Computed values

## reaction Ru(acac)2(CO)* → Ru(acac)2* + CO* on Ru(10-15), acac: acetylacetonate
RPBE//rev-vdW-DF2 results
activation energy from the adsorbed reactant: 0.02 eV